Relaxed structures from a DFT study of N at the coincidence interface of Cu(111) with Ta-terminated rock-salt TaN(111)

They can include metastable forms and reference structures, such as a clean host or a free molecule. Learned potentials proposed many of the starting structures, and made any amorphous part.

A periodic cell (Cu91N28Ta36), relaxed in r2SCAN with the first 31 atoms held:
155
Lattice="8.849 2.1896 0 -6.3207 6.5687 0 -0.1344 -0.0832 24.7872" pbc="T T T"
N 7.215 2.768 20.003
N 2.068 4.055 20.027
N 5.17 4.877 20.002
N -0.067 6.263 20.035
N 3.069 7.155 19.972
N 1.239 1.227 20.11
N 4.241 1.917 20.127
N -2.952 5.534 20.111
N -0.879 3.367 20.163
Ta 1.726 5.855 21.244
Ta 2.958 0.715 21.276
Ta 5.993 1.456 21.348
Ta 3.802 3.659 21.331
Ta 0.859 2.966 21.392
Ta -4.254 4.325 21.374
Ta -1.238 5.134 21.383
Ta -6.3 6.526 21.372
Ta -2.135 2.138 21.494
Cu 2.815 2.217 23.488
Cu 1.881 4.418 23.471
Cu -4.516 6.466 23.514
Cu 0.386 6.465 23.469
Cu 2.893 6.743 23.49
Cu -1.986 6.762 23.5
Cu 0.352 1.827 23.629
Cu 7.64 2.165 23.6
Cu 5.226 2.514 23.591
Cu -0.539 4.129 23.614
Cu -2.955 4.54 23.603
Cu 4.375 4.782 23.573
Cu -2.065 2.259 23.967
Cu 3.217 3.76 0.791
Cu -0.636 5.89 0.818
Cu 1.897 5.926 0.792
Cu -5.729 5.961 0.817
Cu 1.924 1.515 0.872
Cu 4.398 1.56 0.881
Cu 0.721 3.665 0.879
Cu -3.134 5.968 0.886
Cu 4.453 6.034 0.883
Cu 0.541 8.079 0.896
Cu -0.633 1.501 1.017
Cu -1.85 3.789 1.037
Cu 5.653 3.762 1.022
Cu 1.963 2.979 2.928
Cu 0.669 5.168 2.89
Cu 3.195 5.179 2.885
Cu 1.93 7.357 2.893
Cu 0.695 0.786 2.964
Cu 3.201 0.8 2.983
Cu -0.57 2.989 2.991
Cu 4.44 2.979 2.98
Cu 6.976 2.966 2.992
Cu -4.392 5.202 2.952
Cu -1.864 5.207 3.005
Cu 5.712 5.205 3.007
Cu -0.618 7.345 2.952
Cu -1.829 2.239 5.014
Cu 0.721 2.23 5.005
Cu 3.23 2.231 5.049
Cu 5.742 2.222 5.015
Cu 8.293 2.215 4.984
Cu -0.56 4.43 5.019
Cu 1.966 4.419 4.969
Cu 4.472 4.434 5.014
Cu 0.697 6.591 4.967
Cu 3.224 6.605 4.982
Cu -3.105 4.44 5.061
Cu -4.347 6.614 5.053
Cu -1.832 6.614 5.078
Cu -0.517 1.471 7.009
Cu 0.749 3.677 7.046
Cu 5.762 3.683 7.025
Cu 1.991 5.832 7.04
Cu 0.728 8.008 7.003
Cu 2.005 1.486 7.12
Cu 4.52 1.479 7.13
Cu -1.799 3.687 7.075
Cu 3.244 3.68 7.086
Cu -5.586 5.835 7.064
Cu -0.525 5.851 7.108
Cu 4.5 5.866 7.107
Cu -3.068 5.864 7.176
Cu 7.051 2.881 8.941
Cu -0.442 2.917 9.031
Cu 0.762 0.673 9.099
Cu 4.503 2.98 9.118
Cu 5.824 5.131 9.1
Cu 2.013 7.21 9.067
Cu 2.021 2.934 9.195
Cu -1.716 5.132 9.221
Cu 0.782 5.088 9.19
Cu 3.277 5.109 9.213
Cu -0.503 7.294 9.165
Cu -4.284 5.064 9.256
Cu -3.052 7.315 9.26
Cu 8.245 2.035 10.945
Cu -1.623 2.102 10.885
Cu 5.731 2.323 11.043
Cu 0.884 1.979 11.199
Cu 3.331 2.298 11.349
Cu -0.314 4.142 11.294
Cu -2.734 4.358 11.312
Cu 4.677 4.601 11.296
Cu -4.288 6.41 11.343
Cu 0.611 6.453 11.322
Cu 2.111 4.374 11.398
Cu 3.179 6.574 11.375
Cu -1.79 6.681 11.358
N 7.204 2.809 12.477
Ta 0.224 0.233 13.367
Ta -1.959 2.47 13.366
Ta 5.94 1.489 13.478
Ta -4.087 4.574 13.509
Ta -1.163 5.275 13.538
Ta 3.073 0.872 13.56
Ta 0.991 3.084 13.558
Ta 3.86 3.756 13.609
Ta 1.784 5.955 13.67
N 5.676 3.341 14.649
N 1.429 7.812 14.645
N -0.348 1.834 14.785
N -2.441 4.012 14.835
N 3.626 5.548 14.809
N -4.554 6.206 14.835
N 0.394 4.671 14.944
N 2.594 2.467 14.958
N -1.645 6.887 14.975
Ta 2.245 4.313 15.968
Ta 7.229 2.757 16.107
Ta 0.21 6.528 16.054
Ta 2.951 7.17 16.144
Ta 1.223 1.206 16.217
Ta 4.456 2.176 16.152
Ta -0.89 3.397 16.243
Ta 5.215 4.884 16.172
Ta -2.96 5.606 16.205
N 3.093 0.888 17.218
N 1.006 3.065 17.274
N -1.122 5.29 17.29
N 3.732 3.78 17.456
N -4.254 4.34 17.547
N 1.727 5.85 17.511
N -0.324 7.993 17.52
N -0.037 -0.019 17.621
N -2.101 2.13 17.657
Ta -0.282 1.835 18.716
Ta 2.531 2.365 18.706
Ta 5.389 3.111 18.721
Ta -2.381 3.996 18.698
Ta 0.342 4.542 18.713
Ta -4.473 6.212 18.666
Ta -1.779 6.802 18.725
Ta 3.376 5.336 18.882
Ta 1.254 7.53 18.904

A periodic cell (Cu90N28Ta36), relaxed in r2SCAN with the first 31 atoms held:
154
Lattice="8.849 2.1896 0 -6.3207 6.5687 0 -0.1344 -0.0832 24.7872" pbc="T T T"
N 7.215 2.768 20.003
N 2.068 4.055 20.027
N 5.17 4.877 20.002
N -0.067 6.263 20.035
N 3.069 7.155 19.972
N 1.239 1.227 20.11
N 4.241 1.917 20.127
N -2.952 5.534 20.111
N -0.879 3.367 20.163
Ta 1.726 5.855 21.244
Ta 2.958 0.715 21.276
Ta 5.993 1.456 21.348
Ta 3.802 3.659 21.331
Ta 0.859 2.966 21.392
Ta -4.254 4.325 21.374
Ta -1.238 5.134 21.383
Ta -6.3 6.526 21.372
Ta -2.135 2.138 21.494
Cu 2.815 2.217 23.488
Cu 1.881 4.418 23.471
Cu -4.516 6.466 23.514
Cu 0.386 6.465 23.469
Cu 2.893 6.743 23.49
Cu -1.986 6.762 23.5
Cu 0.352 1.827 23.629
Cu 7.64 2.165 23.6
Cu 5.226 2.514 23.591
Cu -0.539 4.129 23.614
Cu -2.955 4.54 23.603
Cu 4.375 4.782 23.573
Cu -2.065 2.259 23.967
Cu 3.239 3.765 0.8
Cu -0.612 5.896 0.83
Cu 1.922 5.929 0.804
Cu -5.705 5.963 0.832
Cu 1.945 1.522 0.882
Cu 4.423 1.562 0.894
Cu 0.741 3.673 0.885
Cu -3.114 5.974 0.895
Cu 4.479 6.035 0.895
Cu 0.572 8.082 0.914
Cu -0.612 1.506 1.024
Cu -1.827 3.792 1.043
Cu 5.678 3.761 1.038
Cu 1.998 2.994 2.944
Cu 0.708 5.179 2.909
Cu 3.237 5.191 2.91
Cu 1.973 7.363 2.922
Cu 0.731 0.796 2.985
Cu 3.234 0.808 3.003
Cu -0.534 2.996 3.002
Cu 4.477 2.985 3.001
Cu 7.017 2.972 3.015
Cu -4.353 5.209 2.98
Cu -1.827 5.214 3.015
Cu 5.753 5.21 3.026
Cu -0.578 7.352 2.973
Cu -1.772 2.249 5.039
Cu 0.775 2.249 5.027
Cu 5.796 2.231 5.042
Cu 8.35 2.226 5.021
Cu -0.508 4.439 5.031
Cu 2.024 4.445 5.001
Cu 4.529 4.444 5.041
Cu 0.754 6.605 5
Cu 3.284 6.623 5.039
Cu 3.273 2.246 5.072
Cu -3.047 4.449 5.086
Cu -4.303 6.627 5.098
Cu -1.783 6.624 5.087
Cu -0.437 1.494 7.039
Cu 0.796 8.022 7.042
Cu 4.566 1.495 7.135
Cu -1.726 3.693 7.11
Cu 0.823 3.71 7.069
Cu 3.314 3.704 7.116
Cu 5.836 3.695 7.054
Cu -0.463 5.86 7.111
Cu 2.072 5.877 7.114
Cu 2.054 1.504 7.172
Cu -5.525 5.859 7.162
Cu -2.999 5.878 7.194
Cu 4.595 5.868 7.152
Cu 7.175 2.909 8.955
Cu -0.335 2.948 9.068
Cu 4.614 2.992 9.141
Cu -0.455 7.303 9.136
Cu 0.803 0.688 9.246
Cu -2.869 2.907 9.203
Cu 2.128 2.972 9.221
Cu -1.643 5.137 9.236
Cu 0.872 5.133 9.211
Cu 2.058 7.311 9.242
Cu -4.202 5.053 9.267
Cu 3.372 5.143 9.255
Cu -3.005 7.33 9.283
Cu -1.165 1.909 10.992
Cu 6.014 2.283 10.97
Cu 1.241 1.979 11.277
Cu -0.179 4.134 11.316
Cu -2.593 4.299 11.332
Cu 4.787 4.592 11.329
Cu -4.15 6.329 11.332
Cu 0.703 6.48 11.313
Cu -1.68 6.672 11.34
Cu 3.613 2.329 11.356
Cu 2.239 4.369 11.429
Cu 3.189 6.626 11.367
N 7.238 2.797 12.442
Ta 0.197 0.167 13.205
Ta 5.927 1.498 13.443
Ta -2.039 2.435 13.366
Ta 3.067 0.866 13.532
Ta -4.091 4.544 13.483
Ta -1.172 5.265 13.53
Ta 0.959 3.073 13.579
Ta 3.854 3.757 13.635
Ta 1.769 5.944 13.661
N 1.433 7.811 14.616
N -0.348 1.792 14.714
N 5.672 3.305 14.658
N -2.443 3.997 14.819
N 3.605 5.562 14.821
N -4.595 6.208 14.762
N 2.575 2.447 14.942
N 0.379 4.671 14.935
N -1.643 6.898 14.948
Ta 2.226 4.302 15.957
Ta 0.209 6.524 16.041
Ta 7.253 2.761 16.092
Ta 2.954 7.197 16.14
Ta 1.201 1.187 16.175
Ta 4.433 2.176 16.154
Ta -0.889 3.374 16.219
Ta 5.213 4.883 16.17
Ta -2.983 5.61 16.15
N 3.075 0.875 17.198
N 0.999 3.048 17.261
N -1.144 5.276 17.26
N 3.72 3.789 17.447
N -4.242 4.344 17.538
N 1.727 5.852 17.501
N -0.322 7.997 17.501
N -0.034 -0.009 17.637
N -2.107 2.139 17.66
Ta -0.288 1.843 18.72
Ta 2.532 2.363 18.693
Ta 5.381 3.107 18.708
Ta -2.374 4.007 18.704
Ta 0.336 4.542 18.698
Ta -4.464 6.213 18.667
Ta -1.778 6.799 18.709
Ta 3.374 5.338 18.875
Ta 1.252 7.529 18.897

A slab (Cu91N28Ta36), relaxed in r2SCAN with the first 31 atoms held:
155
Lattice="8.849 2.1896 0 -6.3207 6.5687 0 0 0 35.55" pbc="T T F"
N 3.069 7.155 13.028
N 7.215 2.768 13.059
N 2.068 4.055 13.083
N 5.17 4.877 13.058
N -0.067 6.263 13.091
N 1.239 1.227 13.166
N 4.241 1.917 13.184
N -0.879 3.367 13.219
N -2.952 5.534 13.167
Ta 1.726 5.855 14.301
Ta -3.363 7.284 14.332
Ta 0.859 2.966 14.448
Ta 3.802 3.659 14.387
Ta -1.238 5.134 14.439
Ta 4.595 6.515 14.43
Ta -0.328 8.025 14.405
Ta 2.549 8.716 14.428
Ta 6.714 4.328 14.551
Cu 2.815 2.217 16.544
Cu 1.881 4.418 16.527
Cu 0.386 6.465 16.525
Cu 2.893 6.743 16.546
Cu 5.226 2.514 16.648
Cu 4.375 4.782 16.629
Cu -4.516 6.466 16.57
Cu -1.986 6.762 16.557
Cu 0.352 1.827 16.685
Cu 7.64 2.165 16.657
Cu -0.539 4.129 16.67
Cu -2.955 4.54 16.66
Cu -2.065 2.259 17.023
N 7.312 2.801 5.401
Ta 0.244 0.227 6.368
Ta 6.099 1.646 6.42
Ta -1.862 2.413 6.361
Ta -3.987 4.593 6.515
Ta 3.159 0.898 6.612
Ta -1.079 5.299 6.613
Ta 1.036 3.088 6.674
Ta 3.936 3.792 6.78
Ta 1.849 5.978 6.808
N 5.797 3.358 7.687
N 1.475 7.854 7.703
N -2.379 3.996 7.841
N -4.499 6.212 7.842
N -0.303 1.806 7.85
N 3.707 5.621 7.873
N 2.577 2.405 8.016
N 0.394 4.628 8.021
N -1.623 6.853 8.016
Ta 2.287 4.298 8.999
Ta 4.452 2.171 9.124
Ta 0.251 6.511 9.078
Ta 7.24 2.747 9.162
Ta 5.231 4.891 9.213
Ta -2.941 5.58 9.242
Ta 3.003 7.177 9.199
Ta 1.282 1.179 9.287
Ta -0.868 3.402 9.302
N 3.151 0.873 10.276
N 1.031 3.058 10.323
N -1.099 5.295 10.341
N 3.776 3.746 10.516
N 1.759 5.838 10.547
N -0.345 7.999 10.529
N 4.61 6.517 10.622
N 6.751 4.318 10.702
N 2.494 8.745 10.681
Ta -2.366 3.993 11.748
Ta -4.479 6.215 11.717
Ta -0.278 1.84 11.766
Ta 2.538 2.355 11.761
Ta 5.439 3.09 11.816
Ta 0.362 4.538 11.767
Ta -1.76 6.791 11.786
Ta 3.385 5.33 11.934
Ta 1.24 7.538 11.918
Cu 1.717 5.874 18.648
Cu 1.74 1.468 18.729
Cu 4.214 1.505 18.72
Cu 3.03 3.706 18.652
Cu -0.814 5.833 18.662
Cu -3.315 5.911 18.729
Cu 4.267 5.974 18.725
Cu 0.358 8.032 18.739
Cu 2.94 8.099 18.666
Cu 0.535 3.619 18.751
Cu -0.81 1.451 18.88
Cu -2.035 3.727 18.882
Cu 5.47 3.709 18.862
Cu 2.981 5.145 20.749
Cu 0.476 0.755 20.834
Cu 2.984 0.766 20.819
Cu 1.741 2.948 20.801
Cu 4.226 2.944 20.827
Cu 0.455 5.145 20.759
Cu -4.607 5.163 20.791
Cu -2.075 5.172 20.84
Cu -0.827 7.319 20.797
Cu 1.716 7.332 20.755
Cu 6.763 2.937 20.858
Cu -0.79 2.957 20.861
Cu 5.499 5.161 20.854
Cu 1.713 4.411 22.845
Cu 0.454 6.599 22.846
Cu 2.979 6.594 22.841
Cu -2.077 2.218 22.899
Cu 0.459 2.216 22.89
Cu 2.975 2.216 22.89
Cu 5.5 2.214 22.887
Cu 8.043 2.209 22.875
Cu -3.343 4.416 22.887
Cu -0.809 4.418 22.882
Cu 4.232 4.407 22.875
Cu -4.6 6.593 22.888
Cu -2.077 6.606 22.893
Cu -0.815 1.484 24.946
Cu -2.079 3.682 24.946
Cu 0.45 3.68 24.935
Cu 2.97 3.681 24.936
Cu 5.5 3.68 24.945
Cu -0.812 5.873 24.938
Cu 1.712 5.869 24.918
Cu 4.238 5.869 24.933
Cu 0.448 8.057 24.934
Cu 2.978 8.051 24.936
Cu 1.712 1.486 24.952
Cu 4.239 1.492 24.954
Cu -3.341 5.869 24.953
Cu 0.446 0.748 27
Cu 2.974 0.752 27.008
Cu -0.817 2.941 26.996
Cu 1.708 2.942 26.998
Cu 4.233 2.944 27.001
Cu 6.764 2.942 26.997
Cu -4.611 5.13 26.999
Cu -2.079 5.133 27.002
Cu 0.448 5.132 26.991
Cu 2.971 5.133 26.99
Cu 5.5 5.134 26.997
Cu -0.817 7.323 27
Cu 1.709 7.319 26.991
Cu -2.084 2.21 29.037
Cu 0.444 2.208 29.04
Cu 2.972 2.21 29.044
Cu 5.501 2.211 29.04
Cu 8.029 2.208 29.037
Cu -3.346 4.4 29.04
Cu -0.817 4.399 29.038
Cu 1.709 4.399 29.036
Cu 4.237 4.401 29.039
Cu -4.612 6.587 29.045
Cu -2.081 6.59 29.044
Cu 0.447 6.588 29.037
Cu 2.973 6.588 29.036

A slab (Cu91N28Ta36), relaxed in r2SCAN with the first 31 atoms held:
155
Lattice="8.849 2.1896 0 -6.3207 6.5687 0 0 0 35.55" pbc="T T F"
N 3.069 7.155 13.028
N 7.215 2.768 13.059
N 2.068 4.055 13.083
N 5.17 4.877 13.058
N -0.067 6.263 13.091
N 1.239 1.227 13.166
N 4.241 1.917 13.184
N -0.879 3.367 13.219
N -2.952 5.534 13.167
Ta 1.726 5.855 14.301
Ta -3.363 7.284 14.332
Ta 0.859 2.966 14.448
Ta 3.802 3.659 14.387
Ta -1.238 5.134 14.439
Ta 4.595 6.515 14.43
Ta -0.328 8.025 14.405
Ta 2.549 8.716 14.428
Ta 6.714 4.328 14.551
Cu 2.815 2.217 16.544
Cu 1.881 4.418 16.527
Cu 0.386 6.465 16.525
Cu 2.893 6.743 16.546
Cu 5.226 2.514 16.648
Cu 4.375 4.782 16.629
Cu -4.516 6.466 16.57
Cu -1.986 6.762 16.557
Cu 0.352 1.827 16.685
Cu 7.64 2.165 16.657
Cu -0.539 4.129 16.67
Cu -2.955 4.54 16.66
Cu -2.065 2.259 17.023
N -2.251 4.143 5.328
Ta -1.849 2.469 6.33
Ta -3.9 4.593 6.347
Ta 0.252 0.214 6.523
Ta -1.064 5.272 6.538
Ta 1.066 3.081 6.65
Ta 3.142 0.931 6.651
Ta 6.071 1.62 6.747
Ta 4.016 3.843 6.688
Ta 1.882 5.983 6.767
N 5.823 3.486 7.719
N 3.732 5.649 7.752
N 1.557 7.822 7.788
N -0.288 1.85 7.861
N -2.369 4.018 7.902
N -4.465 6.189 7.863
N 2.546 2.435 8.033
N 0.435 4.63 8.017
N -1.641 6.808 8
Ta 4.455 2.156 9.037
Ta 2.344 4.338 9.043
Ta 0.216 6.506 9.01
Ta 7.27 2.795 9.19
Ta 5.172 4.936 9.192
Ta 3.071 7.133 9.194
Ta 1.267 1.202 9.285
Ta -0.815 3.395 9.324
Ta -2.936 5.604 9.31
N 3.153 0.924 10.272
N 1.072 3.077 10.34
N -1.07 5.294 10.337
N 3.826 3.687 10.514
N 1.724 5.868 10.534
N -0.35 8.034 10.505
N 6.715 4.332 10.669
N 4.619 6.528 10.656
N 2.5 8.719 10.674
Ta -4.467 6.218 11.729
Ta -0.283 1.837 11.754
Ta 2.54 2.348 11.781
Ta -2.37 3.998 11.753
Ta 0.362 4.545 11.781
Ta -1.746 6.793 11.77
Ta 5.436 3.107 11.868
Ta 3.375 5.325 11.907
Ta 1.256 7.523 11.916
Cu 1.717 5.874 18.648
Cu 1.74 1.468 18.729
Cu 4.214 1.506 18.72
Cu 3.03 3.705 18.653
Cu -0.814 5.833 18.662
Cu -3.316 5.911 18.729
Cu 4.267 5.974 18.726
Cu 0.358 8.033 18.74
Cu 2.94 8.1 18.667
Cu 0.534 3.619 18.752
Cu -0.81 1.452 18.881
Cu -2.034 3.727 18.882
Cu 5.47 3.709 18.863
Cu 2.98 5.146 20.749
Cu 0.477 0.756 20.835
Cu 2.984 0.766 20.819
Cu 1.741 2.949 20.802
Cu 4.227 2.945 20.828
Cu 0.455 5.146 20.76
Cu -4.607 5.164 20.792
Cu -2.075 5.172 20.84
Cu -0.827 7.32 20.797
Cu 1.717 7.332 20.756
Cu 6.763 2.937 20.858
Cu -0.79 2.957 20.862
Cu 5.499 5.162 20.855
Cu 1.713 4.412 22.846
Cu 0.454 6.6 22.846
Cu 2.979 6.594 22.841
Cu -2.077 2.219 22.899
Cu 0.459 2.216 22.89
Cu 2.975 2.216 22.89
Cu 5.5 2.214 22.887
Cu 8.043 2.209 22.876
Cu -3.343 4.416 22.888
Cu -0.809 4.419 22.882
Cu 4.233 4.408 22.875
Cu -4.6 6.594 22.889
Cu -2.077 6.607 22.893
Cu -0.815 1.485 24.946
Cu -2.079 3.683 24.947
Cu 0.45 3.681 24.936
Cu 2.97 3.682 24.936
Cu 5.5 3.681 24.945
Cu -0.811 5.874 24.938
Cu 1.712 5.87 24.918
Cu 4.238 5.87 24.933
Cu 0.448 8.058 24.934
Cu 2.978 8.052 24.936
Cu 1.713 1.487 24.952
Cu 4.239 1.493 24.954
Cu -3.341 5.87 24.953
Cu 0.446 0.749 27.001
Cu 2.974 0.753 27.009
Cu -0.817 2.942 26.997
Cu 1.708 2.943 26.999
Cu 4.233 2.945 27.002
Cu 6.764 2.943 26.997
Cu -4.611 5.131 27
Cu -2.079 5.134 27.002
Cu 0.448 5.133 26.991
Cu 2.971 5.134 26.991
Cu 5.5 5.135 26.997
Cu -0.817 7.324 27
Cu 1.709 7.32 26.991
Cu -2.084 2.211 29.038
Cu 0.444 2.209 29.04
Cu 2.972 2.211 29.045
Cu 5.501 2.212 29.04
Cu 8.029 2.209 29.038
Cu -3.346 4.401 29.041
Cu -0.817 4.4 29.039
Cu 1.709 4.4 29.037
Cu 4.236 4.402 29.039
Cu -4.612 6.588 29.045
Cu -2.081 6.59 29.045
Cu 0.447 6.589 29.037
Cu 2.973 6.589 29.037

A slab (Cu91N28Ta36), relaxed in r2SCAN with the first 31 atoms held:
155
Lattice="8.849 2.1896 0 -6.3207 6.5687 0 0 0 35.55" pbc="T T F"
N 3.069 7.155 13.028
N 7.215 2.768 13.059
N 2.068 4.055 13.083
N 5.17 4.877 13.058
N -0.067 6.263 13.091
N 1.239 1.227 13.166
N 4.241 1.917 13.184
N -0.879 3.367 13.219
N -2.952 5.534 13.167
Ta 1.726 5.855 14.301
Ta -3.363 7.284 14.332
Ta 0.859 2.966 14.448
Ta 3.802 3.659 14.387
Ta -1.238 5.134 14.439
Ta 4.595 6.515 14.43
Ta -0.328 8.025 14.405
Ta 2.549 8.716 14.428
Ta 6.714 4.328 14.551
Cu 2.815 2.217 16.544
Cu 1.881 4.418 16.527
Cu 0.386 6.465 16.525
Cu 2.893 6.743 16.546
Cu 5.226 2.514 16.648
Cu 4.375 4.782 16.629
Cu -4.516 6.466 16.57
Cu -1.986 6.762 16.557
Cu 0.352 1.827 16.685
Cu 7.64 2.165 16.657
Cu -0.539 4.129 16.67
Cu -2.955 4.54 16.66
Cu -2.065 2.259 17.023
N -4.342 6.338 5.327
Ta 0.323 0.225 6.34
Ta -3.951 4.665 6.34
Ta 3.157 0.903 6.535
Ta -1.845 2.418 6.514
Ta 1.045 3.136 6.649
Ta -1.015 5.277 6.647
Ta 6.103 1.604 6.747
Ta 3.968 3.826 6.747
Ta 1.944 6.063 6.686
N 1.623 7.861 7.748
N 5.793 3.442 7.758
N 3.727 5.677 7.751
N -0.242 1.824 7.857
N -2.379 4.046 7.856
N -4.474 6.215 7.901
N 2.575 2.439 8
N -1.653 6.832 7.999
N 0.426 4.603 8.062
Ta 4.443 2.139 8.993
Ta 2.343 4.351 9.036
Ta 0.25 6.526 9.039
Ta 7.302 2.78 9.191
Ta 5.193 4.974 9.191
Ta 3.048 7.128 9.202
Ta 1.277 1.229 9.306
Ta -0.84 3.392 9.302
Ta -2.913 5.589 9.31
N 3.167 0.92 10.267
N 1.058 3.099 10.339
N -1.052 5.292 10.34
N 5.954 1.485 10.501
N 3.848 3.686 10.5
N 1.728 5.855 10.545
N 6.71 4.32 10.685
N 4.621 6.529 10.66
N 2.509 8.723 10.665
Ta -4.466 6.221 11.729
Ta -0.277 1.835 11.755
Ta 2.541 2.349 11.77
Ta -2.37 4 11.751
Ta 0.365 4.543 11.793
Ta -1.751 6.798 11.771
Ta 5.445 3.106 11.878
Ta 3.37 5.332 11.907
Ta 1.254 7.519 11.909
Cu 1.718 5.875 18.648
Cu 1.74 1.469 18.729
Cu 4.214 1.507 18.721
Cu 3.031 3.706 18.653
Cu -0.813 5.834 18.663
Cu -3.315 5.912 18.729
Cu 4.268 5.975 18.725
Cu 0.359 8.034 18.74
Cu 2.941 8.1 18.667
Cu 0.535 3.62 18.752
Cu -0.81 1.453 18.881
Cu -2.034 3.728 18.882
Cu 5.47 3.71 18.863
Cu 2.981 5.146 20.749
Cu 0.477 0.757 20.835
Cu 2.984 0.767 20.818
Cu 1.742 2.949 20.801
Cu 4.228 2.945 20.828
Cu 0.456 5.146 20.761
Cu -4.606 5.165 20.792
Cu -2.074 5.173 20.84
Cu -0.826 7.321 20.798
Cu 1.717 7.333 20.756
Cu 6.763 2.938 20.859
Cu -0.789 2.958 20.863
Cu 5.499 5.163 20.855
Cu 1.715 4.413 22.846
Cu 0.455 6.601 22.847
Cu 2.98 6.595 22.841
Cu -2.076 2.22 22.899
Cu 0.46 2.217 22.891
Cu 2.976 2.217 22.89
Cu 5.501 2.215 22.887
Cu 8.044 2.211 22.876
Cu -3.342 4.417 22.887
Cu -0.808 4.42 22.882
Cu 4.234 4.409 22.875
Cu -4.598 6.595 22.889
Cu -2.076 6.607 22.893
Cu -0.813 1.487 24.947
Cu -2.077 3.684 24.947
Cu 0.451 3.682 24.936
Cu 2.972 3.683 24.936
Cu 5.501 3.682 24.945
Cu -0.81 5.875 24.938
Cu 1.714 5.871 24.918
Cu 4.24 5.871 24.933
Cu 0.45 8.059 24.935
Cu 2.979 8.053 24.936
Cu 1.714 1.488 24.952
Cu 4.24 1.494 24.955
Cu -3.34 5.871 24.953
Cu 0.448 0.75 27.001
Cu 2.975 0.754 27.009
Cu -0.816 2.943 26.997
Cu 1.709 2.944 26.999
Cu 4.235 2.946 27.002
Cu 6.766 2.944 26.997
Cu -4.609 5.132 27
Cu -2.077 5.136 27.002
Cu 0.449 5.135 26.991
Cu 2.973 5.135 26.991
Cu 5.502 5.136 26.997
Cu -0.816 7.325 27
Cu 1.711 7.322 26.991
Cu -2.082 2.213 29.038
Cu 0.446 2.211 29.04
Cu 2.974 2.212 29.045
Cu 5.503 2.214 29.04
Cu 8.03 2.211 29.038
Cu -3.344 4.402 29.041
Cu -0.815 4.402 29.039
Cu 1.711 4.402 29.037
Cu 4.238 4.403 29.039
Cu -4.61 6.59 29.046
Cu -2.079 6.592 29.045
Cu 0.448 6.591 29.037
Cu 2.975 6.59 29.037
